Calculated properties

cubic Tc(SeO₃)₂ (space group Pa3̄, cubic) was studied in r²SCAN, where its net magnetization equals 0.00 μB per atom.
tetragonal Cr₂CoAl₂Si₄ (space group I4/mmm, tetragonal) was studied in r²SCAN, where its net magnetization equals 0.11 μB per atom.
orthorhombic NbV₂Si (space group Ama2, orthorhombic) was studied in r²SCAN, where its net magnetization equals 0.23 μB per atom.
tetragonal Cu₄TiTe₄ (space group P4̄2m, tetragonal) was studied in r²SCAN, where its net magnetization equals 0.00 μB per atom.
Within r²SCAN, monoclinic ReNiOs (space group P2₁/m, monoclinic) is found to have a net magnetization of 0.00 μB per atom.
half-Heusler PrPtBi was studied in r²SCAN (remark: 4f moments left out), where its net magnetization equals 0.00 μB per atom.
orthorhombic Mg₂MnH₇ (space group Cmcm, orthorhombic) was studied in r²SCAN, where its net magnetization equals 0.00 μB per atom.
Within PBE, rhombohedral ordered GaSe₀.₅S₀.₅ (space group R3m, rhombohedral) is found to have a net magnetization of 0.00 μB per atom.
Within r²SCAN0, Li2CO3 (space group P63/mcm) is found to have a net magnetization of 0.00 μB per atom.
hexagonal Li₄CoO₅ (space group P6₃/mmc, hexagonal) was studied in r²SCAN+U, where its net magnetization equals 0.00 μB per atom.
hexagonal Zr₂Ti₃CuSb₃ (space group P6₃/mcm, hexagonal) was studied in r²SCAN+rVV10, where its net magnetization equals 0.00 μB per atom.
Within r²SCAN, orthorhombic Lu₂ZrO₃F₄ (space group Aem2, orthorhombic) is found to have a net magnetization of 0.00 μB per atom.
Within r²SCAN, hexagonal Ta₄V₃ (space group P6/mmm, hexagonal) is found to have a net magnetization of 0.00 μB per atom.
Sr2Sb2O2Se3 (space group C2/c) was studied in r²SCAN, where its net magnetization equals 0.00 μB per atom.
Li5Ti3O8 (space group F222) was studied in r²SCAN+U, where its net magnetization equals 0.00 μB per atom.
Within r²SCAN, orthorhombic Cs₂TlFeO₄ (space group C222₁, orthorhombic) is found to have a net magnetization of 0.00 μB per atom.
tetragonal Ac₂Cu₂O₅ (space group P4/mbm, tetragonal) was studied in r²SCAN, where its net magnetization equals 0.00 μB per atom.
Within PBE, rhombohedral ZrCl₂ (zirconium dichloride) (space group R3m, rhombohedral) is found to have a net magnetization of 0.00 μB per atom.
Within r²SCAN, tetragonal K₂AuBr₄ (space group P4/mmm, tetragonal) is found to have a net magnetization of 0.00 μB per atom.
Tl2Sn3Se4 (space group Cm) was studied in r²SCAN, where its net magnetization equals 0.00 μB per atom.
Within PBE, orthorhombic Rb₃ReO₂N₂ (space group Pmn2₁, orthorhombic) is found to have a net magnetization of 0.00 μB per atom.
trigonal NaCu₆As₃ (space group P3̄1m, trigonal) was studied in r²SCAN, where its net magnetization equals 0.00 μB per atom.
Within PBE, tetragonal ThRu₂Si₂ (space group I4/mmm, tetragonal) is found to have a net magnetization of 0.00 μB per atom.
Within r²SCAN, scheelite-type LuLF is found to have a net magnetization of 0.00 μB per atom.